Computed values

crystal	symmetry	system	functional	largest Bi–ligand distance in the first coordination shell [Å]	average lateral strain [%]
BiNbO₄	Cmc2₁	+2.25% uniaxial strain along [010]	r2SCAN	2.844	-0.206
BiSbIn₂O₆	Pmn2₁	+2% uniaxial strain along [001]	r2SCAN	2.220	-0.621